Computed values

Q: What does r²SCAN give for ordered Sn0.5Si0.5C in P6_3mc (-1.5% strain applied along the [11-20] axis)?
A: The theoretical band-gap energy is 1.77 eV.

Q: What does PBE0@PBE give for a sheet of Mo2SSe3 (+1.5% biaxial strain in its plane)?
A: The theoretical band-gap energy is 2.49 eV.

Task: estimate the GW (G0W0@PBE) result for HfGeO4 in P-4m2.
Answer: theoretical band-gap energy 1.87 eV

Task: estimate the HSE06@PBE result for ordered GaSe0.5S0.5 in P-3m1.
Answer: theoretical band-gap energy 2.01 eV

Task: estimate the HSE06@PBE result for InAlO3 in R3c ((0001) biaxial strain, ε∥ = +2%, ε⊥ = 0).
Answer: theoretical band-gap energy 3.53 eV

Q: What does rev-vdW-DF2 give for Sn2SbNbO6 in Pmm2?
A: The theoretical band-gap energy is 0.95 eV.

Q: What does GGA-PBEsol give for Ge3Si3N8 in P-6 (-0.75% biaxial strain in the (0001) plane)?
A: The theoretical band-gap energy is 3.21 eV.

Q: What does PBE+D3 give for Na6CSe in Pmmm (on the lattice of Na6CS)?
A: The theoretical band-gap energy is 0.00 eV.

Task: estimate the DFT-LDA result for MoCrO5S in Pm (-0.5% isotropic strain within the (001) plane) (remark: doubtful: it relaxed to a cell whose proportions differ from the given one's by over 8%).
Answer: theoretical band-gap energy 0.77 eV

Q: What does PBE+D3(BJ) give for ordered ScTe0.5Se0.5 in P3m1 (+1.6% isotropic strain within the (0001) plane)?
A: The theoretical band-gap energy is 0.00 eV.

Task: estimate the GGA-PBEsol result for Ta6AlSb in Pm-3.
Answer: theoretical band-gap energy 0.00 eV

In the lab, unstrained LuN (rock-salt, Fm-3m) shows a band gap of 1.6 eV.
Q: What does GGA-PBEsol give for rock-salt lutetium mononitride (+1.6% isotropic strain within the (001) plane)?
A: The theoretical band-gap energy is 0.00 eV.

Q: What does revPBE give for InGaAl2O6 in Cm?
A: The theoretical band-gap energy is 2.96 eV.

Task: estimate the GGA-PBE result for MgZnSn2O6 in R3 (+3% biaxial strain in the (11-20) plane).
Answer: theoretical band-gap energy 1.67 eV

As measured, CdF2 (Fm-3m) has a band gap of 8.0 eV (approximate).
Q: What does r²SCAN give for cadmium(II) fluoride (CdF2) in P6_222?
A: The theoretical band-gap energy is 4.42 eV.

Task: estimate the HSE06@PBE result for BeZnSeTe in Pmm2 (+2.4% isotropic strain within the (100) plane).
Answer: theoretical band-gap energy 1.92 eV

Task: estimate the GGA-PBEsol result for stannite Cu2HgSiTe4 (-2.4% isotropic strain within the (001) plane) (remark: doubtful: the gap is so narrow that the bands may be crossed or inverted).
Answer: theoretical band-gap energy 0.07 eV

Q: What does GGA-PBE give for Mo2SSe2Te in P3m1 (2 GPa)?
A: The theoretical band-gap energy is 0.34 eV.

Measurements on unstrained ZnS (2H, P63mc) find a band gap of 3.91 eV (2 K, gap at Gamma).
Task: estimate the HSE06@PBE result for wurtzite zinc(II) sulfide in P6_3mc ((11-20) biaxial strain, ε∥ = -3.6%, ε⊥ = 0).
Answer: theoretical band-gap energy 3.57 eV

Q: What does revPBE give for ordered Zr0.5Hf0.5Si in Pmmn?
A: The theoretical band-gap energy is 0.00 eV.

Task: estimate the GGA-PBE result for TaNb3W4Mo4 in Cm (+3% strain applied along the [100] axis).
Answer: theoretical band-gap energy 0.00 eV

Task: estimate the r²SCAN+rVV10 result for CrVS4 in P-6m2 (+1.5% biaxial strain in the (0001) plane, other dimensions held).
Answer: theoretical band-gap energy 0.00 eV

Task: estimate the PBE0 result for CCoTS (Cu2CoSnS4) in Fmm2 (+3% strain applied along the [010] axis).
Answer: theoretical band-gap energy 1.68 eV

Task: estimate the GW (G0W0@PBEsol) result for calcium dihydride (CaH2) in P4/nmm (16 GPa).
Answer: theoretical band-gap energy 4.38 eV